Relaxed structures from a DFT study of these cases:
- a 2-atom Re cluster on bare WC(0001), ending in W
- a single Re adatom on bare WC(0001), ending in W
- a 3-atom Re cluster on bare WC(0001), ending in W
- a 4-atom Re cluster on bare WC(0001), ending in W
- a 5-atom Re cluster on bare WC(0001), ending in W
- a 6-atom Re cluster on bare WC(0001), ending in W

They can include metastable forms and reference structures, such as a clean host or a free molecule. Learned potentials proposed many of the starting structures, and made any amorphous part.

A slab (C36Re3W48), relaxed in PBEsol with the first 36 atoms held:
87
Lattice="10.0706 0 0 -5.0353 8.7213 0 0 0 27" pbc="T T F"
W 0 0 2
W 5.035 0 2
W 2.518 1.454 2
W 7.553 1.454 2
W 0 2.907 2
W 5.035 2.907 2
W -2.518 4.361 2
W 2.518 4.361 2
W 0 5.814 2
W 5.035 5.814 2
W -2.518 7.268 2
W 2.518 7.268 2
C 1.678 0 3.416
C 6.714 0 3.416
C -0.839 1.454 3.416
C 4.196 1.454 3.416
C 1.678 2.907 3.416
C 6.714 2.907 3.416
C -0.839 4.361 3.416
C 4.196 4.361 3.416
C -3.357 5.814 3.416
C 1.678 5.814 3.416
C -0.839 7.268 3.416
C 4.196 7.268 3.416
W 0 0 4.833
W 5.035 0 4.833
W 2.518 1.454 4.833
W 7.553 1.454 4.833
W 0 2.907 4.833
W 5.035 2.907 4.833
W -2.518 4.361 4.833
W 2.518 4.361 4.833
W 0 5.814 4.833
W 5.035 5.814 4.833
W -2.518 7.268 4.833
W 2.518 7.268 4.833
C 1.678 0 6.245
C 6.714 0 6.245
C -0.84 1.454 6.248
C 4.195 1.454 6.245
C 1.676 2.904 6.247
C 6.714 2.909 6.248
C -3.357 5.813 6.248
C 1.676 5.818 6.247
C -0.84 7.268 6.248
C 4.195 7.267 6.245
C -0.841 4.361 6.25
C 4.201 4.361 6.252
W 2.521 4.361 7.647
W 5.034 0.003 7.656
W 2.514 1.45 7.66
W 7.552 1.454 7.657
W -0.003 2.903 7.661
W 5.04 2.907 7.664
W -2.509 4.361 7.669
W -0.003 5.818 7.661
W 5.04 5.814 7.664
W -2.518 7.267 7.657
W 2.514 7.271 7.66
W 5.033 8.719 7.656
C 1.685 0.009 9.092
C 4.183 1.444 9.084
C 9.222 1.438 9.074
C 1.662 2.878 9.076
C 6.725 2.911 9.089
C -0.836 4.361 9.117
C 4.246 4.361 9.083
C -3.345 5.81 9.09
C 1.662 5.843 9.075
C -0.848 7.284 9.074
C 4.183 7.277 9.084
C 1.685 8.713 9.092
W 0 0.006 10.429
W 7.559 1.438 10.431
W 2.483 4.361 10.409
W -2.512 7.284 10.431
W 0 8.716 10.429
W 2.526 1.431 10.455
W -0.036 2.866 10.477
W 5.061 2.855 10.486
W 7.529 4.361 10.458
W -0.036 5.855 10.477
W 5.061 5.866 10.486
W 2.526 7.29 10.455
Re 1.142 4.36 12.429
Re 3.94 4.361 12.378
Re 2.544 4.36 14.211

A slab (C36Re4W48), relaxed in r2SCAN+rVV10 with the first 36 atoms held:
88
Lattice="10.0706 0 0 -5.0353 8.7213 0 0 0 27" pbc="T T F"
W 0 0 2
W 5.035 0 2
W 2.518 1.454 2
W 7.553 1.454 2
W 0 2.907 2
W 5.035 2.907 2
W -2.518 4.361 2
W 2.518 4.361 2
W 0 5.814 2
W 5.035 5.814 2
W -2.518 7.268 2
W 2.518 7.268 2
C 1.678 0 3.416
C 6.714 0 3.416
C -0.839 1.454 3.416
C 4.196 1.454 3.416
C 1.678 2.907 3.416
C 6.714 2.907 3.416
C -0.839 4.361 3.416
C 4.196 4.361 3.416
C -3.357 5.814 3.416
C 1.678 5.814 3.416
C -0.839 7.268 3.416
C 4.196 7.268 3.416
W 0 0 4.833
W 5.035 0 4.833
W 2.518 1.454 4.833
W 7.553 1.454 4.833
W 0 2.907 4.833
W 5.035 2.907 4.833
W -2.518 4.361 4.833
W 2.518 4.361 4.833
W 0 5.814 4.833
W 5.035 5.814 4.833
W -2.518 7.268 4.833
W 2.518 7.268 4.833
C 1.679 5.811 6.248
C 4.197 7.267 6.245
C 1.679 0.003 6.255
C 6.713 0.003 6.251
C -0.841 1.457 6.252
C 4.197 1.454 6.258
C 1.675 2.907 6.253
C 6.712 2.91 6.256
C -0.842 4.359 6.255
C 4.198 4.355 6.252
C -3.356 5.811 6.256
C -0.837 7.27 6.255
W 10.065 0.005 7.662
W 2.517 1.46 7.674
W 7.555 1.463 7.667
W -0.007 2.912 7.673
W 5.034 2.898 7.679
W 2.522 4.356 7.659
W 7.549 4.361 7.684
W 0.003 5.81 7.663
W 5.034 5.803 7.664
W -2.516 7.274 7.665
W 2.527 7.268 7.654
W 0.004 8.718 7.671
C 1.666 0.033 9.085
C 6.745 0.001 9.066
C 4.196 1.45 9.131
C -0.846 1.469 9.102
C 1.662 2.915 9.094
C 6.707 2.917 9.125
C 4.198 4.332 9.094
C -0.857 4.36 9.111
C 1.712 5.808 9.064
C 6.707 5.814 9.107
C -0.841 7.253 9.108
C 4.187 7.255 9.06
W 2.518 4.357 10.443
W 2.535 7.251 10.435
W 2.478 1.506 10.51
W 7.535 1.462 10.457
W -0.013 2.916 10.474
W 5.033 2.896 10.492
W 7.533 4.389 10.526
W 0.047 5.769 10.457
W 5.008 5.788 10.472
W -2.568 7.303 10.47
W 0.078 8.695 10.492
W 4.976 8.708 10.466
Re 1.418 0.128 12.504
Re -3.571 6.269 12.517
Re -1.174 6.5 12.535
Re 3.798 0.211 12.56

A slab (C36Re4W48, net moment 1.7 μB), relaxed in r2SCAN+rVV10 with the first 36 atoms held:
88
Lattice="10.0706 0 0 -5.0353 8.7213 0 0 0 27" pbc="T T F"
W 0 0 2
W 5.035 0 2
W 2.518 1.454 2
W 7.553 1.454 2
W 0 2.907 2
W 5.035 2.907 2
W -2.518 4.361 2
W 2.518 4.361 2
W 0 5.814 2
W 5.035 5.814 2
W -2.518 7.268 2
W 2.518 7.268 2
C 1.678 0 3.416
C 6.714 0 3.416
C -0.839 1.454 3.416
C 4.196 1.454 3.416
C 1.678 2.907 3.416
C 6.714 2.907 3.416
C -0.839 4.361 3.416
C 4.196 4.361 3.416
C -3.357 5.814 3.416
C 1.678 5.814 3.416
C -0.839 7.268 3.416
C 4.196 7.268 3.416
W 0 0 4.833
W 5.035 0 4.833
W 2.518 1.454 4.833
W 7.553 1.454 4.833
W 0 2.907 4.833
W 5.035 2.907 4.833
W -2.518 4.361 4.833
W 2.518 4.361 4.833
W 0 5.814 4.833
W 5.035 5.814 4.833
W -2.518 7.268 4.833
W 2.518 7.268 4.833
C 1.678 0 6.249
C -0.839 1.453 6.25
C 4.196 1.454 6.25
C 6.713 2.907 6.25
C -0.839 4.361 6.25
C -0.839 7.268 6.249
C 6.714 0 6.251
C 1.679 2.908 6.251
C 4.196 4.361 6.255
C -3.358 5.814 6.251
C 1.679 5.814 6.255
C 4.196 7.267 6.255
W 0 -0.001 7.664
W 5.036 0.006 7.665
W 2.512 1.452 7.665
W 7.548 1.456 7.665
W 0.001 2.902 7.665
W 5.035 2.908 7.664
W -2.513 4.364 7.665
W 2.517 4.36 7.68
W 0.001 5.814 7.664
W 5.036 5.814 7.68
W -2.513 7.264 7.665
W 2.517 7.269 7.68
C 1.698 0.001 9.085
C 6.706 0.013 9.092
C 4.187 1.436 9.085
C -0.848 1.471 9.085
C 1.671 2.894 9.092
C 6.734 2.906 9.085
C -0.85 4.344 9.085
C 4.205 4.345 9.1
C -3.342 5.814 9.092
C 1.66 5.815 9.1
C -0.85 7.285 9.085
C 4.205 7.284 9.1
W 0.03 0.051 10.464
W 2.55 1.446 10.456
W 7.586 1.462 10.456
W -0.023 2.932 10.456
W 5.065 2.854 10.465
W 2.494 4.32 10.534
W 7.543 4.329 10.456
W -0.061 5.814 10.465
W 5.084 5.814 10.534
W -2.527 7.3 10.456
W 2.492 7.31 10.534
W -0.022 8.697 10.456
Re 4.177 4.401 12.433
Re 1.723 5.817 12.432
Re 4.174 7.231 12.438
Re 3.36 5.818 14.194

A slab (C36Re4W48), relaxed in RPBE with the first 36 atoms held:
88
Lattice="10.0706 0 0 -5.0353 8.7213 0 0 0 27" pbc="T T F"
W 0 0 2
W 5.035 0 2
W 2.518 1.454 2
W 7.553 1.454 2
W 0 2.907 2
W 5.035 2.907 2
W -2.518 4.361 2
W 2.518 4.361 2
W 0 5.814 2
W 5.035 5.814 2
W -2.518 7.268 2
W 2.518 7.268 2
C 1.678 0 3.416
C 6.714 0 3.416
C -0.839 1.454 3.416
C 4.196 1.454 3.416
C 1.678 2.907 3.416
C 6.714 2.907 3.416
C -0.839 4.361 3.416
C 4.196 4.361 3.416
C -3.357 5.814 3.416
C 1.678 5.814 3.416
C -0.839 7.268 3.416
C 4.196 7.268 3.416
W 0 0 4.833
W 5.035 0 4.833
W 2.518 1.454 4.833
W 7.553 1.454 4.833
W 0 2.907 4.833
W 5.035 2.907 4.833
W -2.518 4.361 4.833
W 2.518 4.361 4.833
W 0 5.814 4.833
W 5.035 5.814 4.833
W -2.518 7.268 4.833
W 2.518 7.268 4.833
C 1.68 0.002 6.274
C 6.713 0.003 6.268
C -0.841 1.457 6.27
C 4.197 1.454 6.275
C 1.676 2.905 6.271
C 6.712 2.91 6.274
C -0.841 4.359 6.273
C 4.198 4.356 6.27
C -3.356 5.812 6.274
C 1.679 5.811 6.266
C -0.839 7.27 6.274
C 4.197 7.268 6.263
W -0.003 0.005 7.697
W 2.517 1.458 7.712
W 7.555 1.463 7.701
W -0.005 2.912 7.707
W 5.034 2.9 7.712
W 2.521 4.354 7.694
W 7.55 4.361 7.717
W 0.003 5.811 7.698
W 5.035 5.805 7.699
W -2.516 7.273 7.708
W 2.525 7.268 7.688
W 0.002 8.719 7.705
C 1.669 0.028 9.147
C 6.741 0.001 9.117
C 4.199 4.337 9.144
C 1.708 5.81 9.116
C 4.188 7.259 9.11
C 4.194 1.45 9.182
C -0.843 1.469 9.151
C 1.665 2.91 9.152
C 6.708 2.919 9.172
C -0.855 4.359 9.162
C 6.708 5.815 9.163
C -0.841 7.257 9.165
W 7.539 1.461 10.519
W -0.009 2.915 10.541
W 2.517 4.357 10.507
W 0.04 5.769 10.529
W 5.007 5.794 10.54
W 2.53 7.257 10.497
W 4.982 8.711 10.534
W 2.489 1.494 10.584
W 5.035 2.904 10.555
W 7.536 4.381 10.593
W -2.551 7.296 10.558
W 0.062 8.712 10.562
Re 1.411 0.075 12.614
Re 6.485 6.186 12.624
Re 3.809 0.114 12.694
Re -1.169 6.377 12.673

A slab (C36Re4W48), relaxed in PBEsol with the first 36 atoms held:
88
Lattice="10.0706 0 0 -5.0353 8.7213 0 0 0 27" pbc="T T F"
W 0 0 2
W 5.035 0 2
W 2.518 1.454 2
W 7.553 1.454 2
W 0 2.907 2
W 5.035 2.907 2
W -2.518 4.361 2
W 2.518 4.361 2
W 0 5.814 2
W 5.035 5.814 2
W -2.518 7.268 2
W 2.518 7.268 2
C 1.678 0 3.416
C 6.714 0 3.416
C -0.839 1.454 3.416
C 4.196 1.454 3.416
C 1.678 2.907 3.416
C 6.714 2.907 3.416
C -0.839 4.361 3.416
C 4.196 4.361 3.416
C -3.357 5.814 3.416
C 1.678 5.814 3.416
C -0.839 7.268 3.416
C 4.196 7.268 3.416
W 0 0 4.833
W 5.035 0 4.833
W 2.518 1.454 4.833
W 7.553 1.454 4.833
W 0 2.907 4.833
W 5.035 2.907 4.833
W -2.518 4.361 4.833
W 2.518 4.361 4.833
W 0 5.814 4.833
W 5.035 5.814 4.833
W -2.518 7.268 4.833
W 2.518 7.268 4.833
C 1.679 0.003 6.249
C 6.713 0.003 6.244
C -0.841 1.458 6.246
C 1.675 2.905 6.247
C 6.712 2.91 6.25
C -0.841 4.359 6.248
C 4.198 4.355 6.246
C 1.679 5.811 6.242
C -0.838 7.27 6.249
C 4.197 7.267 6.238
C 4.197 1.454 6.251
C -3.356 5.811 6.25
W 2.526 7.268 7.645
W -0.004 0.006 7.652
W 2.517 1.459 7.668
W 7.555 1.464 7.659
W -0.006 2.913 7.664
W 5.034 2.898 7.67
W 2.522 4.354 7.652
W 7.549 4.36 7.675
W 0.003 5.811 7.653
W 5.034 5.803 7.655
W -2.516 7.273 7.66
W 0.003 8.719 7.661
C 4.188 7.258 9.045
C 1.666 0.03 9.076
C 6.746 0.002 9.052
C 4.193 1.45 9.117
C -0.844 1.472 9.086
C 1.664 2.911 9.086
C 6.706 2.919 9.111
C 4.199 4.332 9.083
C -0.856 4.359 9.098
C 1.714 5.81 9.05
C 6.706 5.81 9.091
C -0.838 7.255 9.094
W 7.539 1.464 10.435
W 2.516 4.356 10.423
W 0.047 5.769 10.437
W 2.532 7.257 10.413
W 4.979 8.711 10.444
W 2.483 1.492 10.496
W -0.008 2.914 10.456
W 5.031 2.898 10.473
W 7.534 4.387 10.513
W 5.006 5.796 10.451
W -2.557 7.291 10.458
W 0.066 8.703 10.468
Re 1.423 0.026 12.473
Re 3.793 0.108 12.543
Re 6.508 6.155 12.478
Re -1.169 6.389 12.522

A slab (C36Re4W48), relaxed in RPBE with the first 36 atoms held:
88
Lattice="10.0706 0 0 -5.0353 8.7213 0 0 0 27" pbc="T T F"
W 0 0 2
W 5.035 0 2
W 2.518 1.454 2
W 7.553 1.454 2
W 0 2.907 2
W 5.035 2.907 2
W -2.518 4.361 2
W 2.518 4.361 2
W 0 5.814 2
W 5.035 5.814 2
W -2.518 7.268 2
W 2.518 7.268 2
C 1.678 0 3.416
C 6.714 0 3.416
C -0.839 1.454 3.416
C 4.196 1.454 3.416
C 1.678 2.907 3.416
C 6.714 2.907 3.416
C -0.839 4.361 3.416
C 4.196 4.361 3.416
C -3.357 5.814 3.416
C 1.678 5.814 3.416
C -0.839 7.268 3.416
C 4.196 7.268 3.416
W 0 0 4.833
W 5.035 0 4.833
W 2.518 1.454 4.833
W 7.553 1.454 4.833
W 0 2.907 4.833
W 5.035 2.907 4.833
W -2.518 4.361 4.833
W 2.518 4.361 4.833
W 0 5.814 4.833
W 5.035 5.814 4.833
W -2.518 7.268 4.833
W 2.518 7.268 4.833
C 1.678 0 6.267
C -0.839 1.454 6.267
C 4.196 1.454 6.267
C 1.679 2.909 6.269
C 6.713 2.907 6.267
C -0.839 4.361 6.267
C 4.195 4.362 6.273
C 1.68 5.814 6.273
C 6.712 5.814 6.269
C -0.839 7.267 6.267
C 4.195 7.267 6.273
C 1.679 8.72 6.269
W 5.037 0.005 7.699
W 2.512 1.453 7.699
W 7.548 1.455 7.699
W 0.002 2.902 7.699
W 5.035 2.908 7.698
W -2.514 4.365 7.699
W 2.517 4.36 7.719
W 0.001 5.814 7.698
W 5.036 5.814 7.719
W -2.514 7.264 7.699
W 2.517 7.269 7.719
W 5.035 8.72 7.698
C 1.697 0.003 9.134
C 6.707 0.012 9.146
C 4.19 1.436 9.134
C -0.846 1.471 9.134
C 1.672 2.896 9.146
C 6.732 2.904 9.134
C -0.851 4.346 9.134
C -3.344 5.814 9.146
C -0.851 7.282 9.134
C 4.206 4.344 9.152
C 1.659 5.814 9.152
C 4.206 7.285 9.152
W 0.031 0.053 10.53
W 2.551 1.446 10.52
W 7.586 1.461 10.52
W -0.023 2.933 10.52
W 5.066 2.854 10.53
W 7.542 4.329 10.52
W -0.062 5.814 10.53
W -2.528 7.301 10.52
W -0.023 8.696 10.52
W 2.498 4.327 10.618
W 5.075 5.814 10.618
W 2.498 7.302 10.618
Re 4.185 4.383 12.534
Re 1.703 5.816 12.534
Re 4.184 7.247 12.537
Re 3.359 5.817 14.308

A slab (C36Re4W48), relaxed in PBEsol with the first 36 atoms held:
88
Lattice="10.0706 0 0 -5.0353 8.7213 0 0 0 27" pbc="T T F"
W 0 0 2
W 5.035 0 2
W 2.518 1.454 2
W 7.553 1.454 2
W 0 2.907 2
W 5.035 2.907 2
W -2.518 4.361 2
W 2.518 4.361 2
W 0 5.814 2
W 5.035 5.814 2
W -2.518 7.268 2
W 2.518 7.268 2
C 1.678 0 3.416
C 6.714 0 3.416
C -0.839 1.454 3.416
C 4.196 1.454 3.416
C 1.678 2.907 3.416
C 6.714 2.907 3.416
C -0.839 4.361 3.416
C 4.196 4.361 3.416
C -3.357 5.814 3.416
C 1.678 5.814 3.416
C -0.839 7.268 3.416
C 4.196 7.268 3.416
W 0 0 4.833
W 5.035 0 4.833
W 2.518 1.454 4.833
W 7.553 1.454 4.833
W 0 2.907 4.833
W 5.035 2.907 4.833
W -2.518 4.361 4.833
W 2.518 4.361 4.833
W 0 5.814 4.833
W 5.035 5.814 4.833
W -2.518 7.268 4.833
W 2.518 7.268 4.833
C 1.678 0 6.243
C 6.714 -0.001 6.245
C -0.839 1.454 6.243
C 4.196 1.454 6.243
C 1.679 2.908 6.245
C 6.713 2.907 6.243
C -0.84 4.361 6.243
C 4.196 4.361 6.248
C 1.679 5.814 6.248
C 6.713 5.814 6.245
C -0.839 7.268 6.243
C 4.196 7.267 6.248
W 0 0 7.655
W 5.037 0.006 7.657
W 2.512 1.452 7.657
W 7.547 1.455 7.657
W 0.001 2.901 7.657
W 5.035 2.908 7.655
W -2.514 4.365 7.657
W 2.517 4.359 7.671
W 0.001 5.814 7.655
W 5.037 5.814 7.672
W -2.514 7.264 7.657
W 2.517 7.269 7.672
C 1.697 0.004 9.071
C 6.705 0.015 9.081
C 4.19 1.436 9.071
C -0.846 1.472 9.071
C 1.67 2.893 9.081
C 6.733 2.904 9.071
C -0.852 4.346 9.071
C 4.206 4.343 9.082
C -3.34 5.815 9.08
C 1.658 5.814 9.081
C -0.852 7.283 9.071
C 4.206 7.286 9.082
W 0.03 0.053 10.445
W 2.553 1.445 10.436
W 7.588 1.462 10.436
W -0.025 2.933 10.436
W 5.066 2.854 10.445
W 7.543 4.327 10.436
W -0.062 5.814 10.445
W -2.528 7.303 10.436
W -0.024 8.696 10.436
W 2.496 4.326 10.521
W 5.076 5.814 10.521
W 2.497 7.303 10.521
Re 4.176 4.395 12.398
Re 1.715 5.816 12.397
Re 4.177 7.233 12.399
Re 3.357 5.816 14.139

A slab (C36Re5W48), relaxed in r2SCAN+rVV10 with the first 36 atoms held:
89
Lattice="10.0706 0 0 -5.0353 8.7213 0 0 0 27" pbc="T T F"
W 0 0 2
W 5.035 0 2
W 2.518 1.454 2
W 7.553 1.454 2
W 0 2.907 2
W 5.035 2.907 2
W -2.518 4.361 2
W 2.518 4.361 2
W 0 5.814 2
W 5.035 5.814 2
W -2.518 7.268 2
W 2.518 7.268 2
C 1.678 0 3.416
C 6.714 0 3.416
C -0.839 1.454 3.416
C 4.196 1.454 3.416
C 1.678 2.907 3.416
C 6.714 2.907 3.416
C -0.839 4.361 3.416
C 4.196 4.361 3.416
C -3.357 5.814 3.416
C 1.678 5.814 3.416
C -0.839 7.268 3.416
C 4.196 7.268 3.416
W 0 0 4.833
W 5.035 0 4.833
W 2.518 1.454 4.833
W 7.553 1.454 4.833
W 0 2.907 4.833
W 5.035 2.907 4.833
W -2.518 4.361 4.833
W 2.518 4.361 4.833
W 0 5.814 4.833
W 5.035 5.814 4.833
W -2.518 7.268 4.833
W 2.518 7.268 4.833
C 1.679 -0.001 6.25
C 9.23 1.448 6.243
C 4.197 1.454 6.248
C 1.684 2.905 6.243
C 6.713 2.909 6.248
C -0.841 4.363 6.241
C 4.199 4.361 6.248
C -3.356 5.817 6.249
C 1.678 5.816 6.248
C -0.842 7.268 6.249
C 4.196 7.267 6.248
C 1.677 8.719 6.248
W 5.03 -0.001 7.671
W 7.549 1.447 7.667
W 2.522 1.453 7.671
W 0.003 2.903 7.655
W 5.04 2.912 7.674
W -2.519 4.366 7.671
W 2.525 4.361 7.667
W -0.004 5.817 7.671
W 5.039 5.819 7.671
W -2.521 7.273 7.673
W 2.511 7.266 7.674
W 5.034 8.717 7.671
C -0.842 4.367 9.042
C 1.675 0.005 9.101
C 9.23 1.435 9.061
C 4.209 1.455 9.095
C 1.695 2.899 9.061
C 6.7 2.908 9.09
C 4.217 4.373 9.08
C -3.365 5.835 9.095
C 1.685 5.826 9.09
C -0.853 7.285 9.095
C 4.189 7.257 9.095
C 1.657 8.709 9.08
W 0 2.906 10.436
W 5.022 0.002 10.458
W 7.552 1.444 10.493
W 2.554 1.452 10.495
W 5.032 2.904 10.49
W 2.526 4.356 10.493
W 7.542 4.371 10.512
W -0.003 5.829 10.512
W 5.041 5.826 10.458
W -2.536 7.3 10.467
W 2.523 7.268 10.49
W 5.018 8.689 10.495
Re -0.872 1.625 12.492
Re 6.984 2.854 12.471
Re 1.545 3.019 12.492
Re -0.753 4.212 12.466
Re 1.59 5.553 12.471

A slab (C36Re5W48), relaxed in r2SCAN+rVV10 with the first 36 atoms held:
89
Lattice="10.0706 0 0 -5.0353 8.7213 0 0 0 27" pbc="T T F"
W 0 0 2
W 5.035 0 2
W 2.518 1.454 2
W 7.553 1.454 2
W 0 2.907 2
W 5.035 2.907 2
W -2.518 4.361 2
W 2.518 4.361 2
W 0 5.814 2
W 5.035 5.814 2
W -2.518 7.268 2
W 2.518 7.268 2
C 1.678 0 3.416
C 6.714 0 3.416
C -0.839 1.454 3.416
C 4.196 1.454 3.416
C 1.678 2.907 3.416
C 6.714 2.907 3.416
C -0.839 4.361 3.416
C 4.196 4.361 3.416
C -3.357 5.814 3.416
C 1.678 5.814 3.416
C -0.839 7.268 3.416
C 4.196 7.268 3.416
W 0 0 4.833
W 5.035 0 4.833
W 2.518 1.454 4.833
W 7.553 1.454 4.833
W 0 2.907 4.833
W 5.035 2.907 4.833
W -2.518 4.361 4.833
W 2.518 4.361 4.833
W 0 5.814 4.833
W 5.035 5.814 4.833
W -2.518 7.268 4.833
W 2.518 7.268 4.833
C 1.677 0.003 6.248
C 6.714 0.001 6.25
C 4.196 1.454 6.248
C 9.229 1.454 6.249
C 1.678 2.906 6.248
C 6.715 2.905 6.249
C -0.841 4.358 6.242
C 4.199 4.361 6.248
C 1.684 5.816 6.243
C 6.712 5.813 6.248
C -0.841 7.274 6.243
C 4.197 7.268 6.248
W 5.034 0.004 7.671
W 10.065 0.001 7.671
W 7.55 1.449 7.673
W 2.511 1.455 7.674
W -0.004 2.904 7.671
W 5.039 2.903 7.671
W 2.525 4.361 7.667
W 7.552 4.356 7.671
W 0.003 5.819 7.655
W 5.04 5.809 7.674
W -2.521 7.274 7.667
W 2.522 7.269 7.671
C -0.843 4.355 9.042
C 1.657 0.013 9.08
C 9.218 1.438 9.096
C 4.19 1.464 9.096
C 1.685 2.895 9.089
C 6.707 2.887 9.096
C 4.218 4.348 9.08
C 1.695 5.822 9.062
C 6.7 5.814 9.089
C -0.841 7.286 9.062
C 4.208 7.268 9.096
C 1.675 8.716 9.103
W -0.001 5.812 10.437
W 5.018 0.032 10.496
W 7.535 1.422 10.467
W 2.524 1.453 10.489
W -0.002 2.893 10.512
W 5.041 2.894 10.459
W 2.528 4.364 10.491
W 7.541 4.352 10.512
W 5.032 5.819 10.489
W -2.52 7.279 10.491
W 2.554 7.269 10.496
W 5.021 8.72 10.459
Re 1.601 3.17 12.469
Re -0.754 4.508 12.465
Re 1.545 5.694 12.496
Re -3.09 5.878 12.469
Re -0.877 7.093 12.496

A slab (C36Re5W48, net moment 1.2 μB), relaxed in r2SCAN+rVV10 with the first 36 atoms held:
89
Lattice="10.0706 0 0 -5.0353 8.7213 0 0 0 27" pbc="T T F"
W 0 0 2
W 5.035 0 2
W 2.518 1.454 2
W 7.553 1.454 2
W 0 2.907 2
W 5.035 2.907 2
W -2.518 4.361 2
W 2.518 4.361 2
W 0 5.814 2
W 5.035 5.814 2
W -2.518 7.268 2
W 2.518 7.268 2
C 1.678 0 3.416
C 6.714 0 3.416
C -0.839 1.454 3.416
C 4.196 1.454 3.416
C 1.678 2.907 3.416
C 6.714 2.907 3.416
C -0.839 4.361 3.416
C 4.196 4.361 3.416
C -3.357 5.814 3.416
C 1.678 5.814 3.416
C -0.839 7.268 3.416
C 4.196 7.268 3.416
W 0 0 4.833
W 5.035 0 4.833
W 2.518 1.454 4.833
W 7.553 1.454 4.833
W 0 2.907 4.833
W 5.035 2.907 4.833
W -2.518 4.361 4.833
W 2.518 4.361 4.833
W 0 5.814 4.833
W 5.035 5.814 4.833
W -2.518 7.268 4.833
W 2.518 7.268 4.833
C 6.715 0.004 6.248
C -3.356 5.811 6.248
C -0.841 7.264 6.246
C 4.195 7.271 6.247
C 1.679 0.003 6.251
C -0.838 1.459 6.254
C 4.196 1.458 6.256
C 1.679 2.907 6.26
C 6.714 2.907 6.263
C -0.838 4.355 6.254
C 4.196 4.357 6.256
C 1.679 5.812 6.251
W -0.004 0.009 7.659
W 2.518 1.454 7.676
W 7.559 1.458 7.677
W 0.012 2.907 7.684
W 5.038 2.907 7.686
W -2.512 4.356 7.677
W 2.518 4.361 7.676
W -0.004 5.805 7.659
W 5.031 5.815 7.656
W -2.525 7.26 7.657
W 2.51 7.276 7.657
W -0.004 8.72 7.656
C 6.713 0.001 9.079
C 4.192 1.449 9.1
C -0.822 1.472 9.111
C 1.7 2.907 9.147
C 6.742 2.907 9.129
C -0.822 4.343 9.111
C 4.192 4.366 9.1
C -3.357 5.814 9.079
C 1.663 5.832 9.077
C -0.868 7.221 9.067
C 4.168 7.315 9.067
C -3.372 8.704 9.077
W 0.007 0.011 10.45
W 0.007 5.803 10.45
W 5.012 5.891 10.403
W -0.023 8.645 10.403
W 2.535 1.376 10.501
W 7.582 1.416 10.512
W 0.019 2.907 10.5
W -2.489 4.399 10.512
W 2.535 4.439 10.501
W -2.524 7.26 10.451
W 2.512 7.276 10.451
W 5.106 2.907 10.563
Re 6.752 2.908 12.549
Re 4.945 1.186 12.585
Re 3.068 2.908 12.559
Re 4.944 4.628 12.585
Re 4.877 2.907 14.253

A slab (C36Re5W48), relaxed in RPBE with the first 36 atoms held:
89
Lattice="10.0706 0 0 -5.0353 8.7213 0 0 0 27" pbc="T T F"
W 0 0 2
W 5.035 0 2
W 2.518 1.454 2
W 7.553 1.454 2
W 0 2.907 2
W 5.035 2.907 2
W -2.518 4.361 2
W 2.518 4.361 2
W 0 5.814 2
W 5.035 5.814 2
W -2.518 7.268 2
W 2.518 7.268 2
C 1.678 0 3.416
C 6.714 0 3.416
C -0.839 1.454 3.416
C 4.196 1.454 3.416
C 1.678 2.907 3.416
C 6.714 2.907 3.416
C -0.839 4.361 3.416
C 4.196 4.361 3.416
C -3.357 5.814 3.416
C 1.678 5.814 3.416
C -0.839 7.268 3.416
C 4.196 7.268 3.416
W 0 0 4.833
W 5.035 0 4.833
W 2.518 1.454 4.833
W 7.553 1.454 4.833
W 0 2.907 4.833
W 5.035 2.907 4.833
W -2.518 4.361 4.833
W 2.518 4.361 4.833
W 0 5.814 4.833
W 5.035 5.814 4.833
W -2.518 7.268 4.833
W 2.518 7.268 4.833
C 9.23 1.449 6.262
C 4.196 1.453 6.267
C 1.683 2.906 6.262
C 6.713 2.909 6.267
C -0.84 4.362 6.26
C 4.198 4.36 6.266
C -3.356 5.816 6.267
C 1.678 5.816 6.267
C -0.841 7.268 6.267
C 4.196 7.267 6.267
C -3.356 8.72 6.267
C 1.678 8.719 6.266
W 5.031 -0.001 7.705
W 7.55 1.448 7.704
W 2.521 1.453 7.705
W 0.002 2.904 7.695
W 5.039 2.912 7.708
W -2.519 4.365 7.707
W 2.524 4.361 7.704
W -0.003 5.817 7.707
W 5.038 5.818 7.705
W -2.52 7.272 7.706
W 2.511 7.267 7.708
W 5.034 8.718 7.705
C 9.23 1.436 9.118
C 4.206 1.455 9.146
C 1.695 2.9 9.118
C 6.7 2.907 9.145
C -0.844 4.368 9.1
C 4.215 4.37 9.132
C -3.363 5.831 9.145
C 1.685 5.826 9.145
C -0.851 7.281 9.145
C 4.19 7.26 9.146
C 1.661 8.71 9.132
C 1.676 0.005 9.151
W 5.021 0.003 10.52
W -0.001 2.908 10.512
W 5.039 5.828 10.52
W -2.534 7.295 10.528
W 2.551 1.448 10.561
W 7.549 1.441 10.565
W 5.029 2.904 10.557
W 2.531 4.358 10.565
W 7.539 4.372 10.583
W -0.003 5.832 10.583
W 2.523 7.271 10.557
W 5.023 8.69 10.561
Re -0.872 1.608 12.608
Re 6.976 2.851 12.583
Re 1.561 3.012 12.607
Re -0.759 4.222 12.582
Re 1.596 5.559 12.583
